Computed values

| Compound | Symmetry | Method | Result |
|---|---|---|---|
| Na3Co(CO3)2Cl | Fd-3, cubic | r2SCAN+U | vibrational free energy at 50 K 85 meV atom⁻¹; vibrational free energy at 100 K 83 meV atom⁻¹; vibrational free energy at 200 K 73 meV atom⁻¹; vibrational free energy at 298 K 55 meV atom⁻¹; vibrational free energy at 600 K -34 meV atom⁻¹; vibrational free energy at 1000 K -203 meV atom⁻¹ |
| Ti8AlC4 | I4/m, tetragonal | r2SCAN | heat of formation -0.74 eV/atom |